Simulation summary

Hydrogen in an interstitial position (H_{i}) in zinc blende AlP was studied in DD-RSH-CAM, where its dNN(H–P) at q = +1 equals 1.43 Å and its dNN(H–Al) at q = -1 equals 1.90 Å. Within r²SCAN+rVV10, interstitial H in In4AsP3 in P-43m (an ordered alloy) is found to have a dNN(H–P) at q = +1 of 1.40 Å and a dNN(H–In) at q = -1 of 2.13 Å.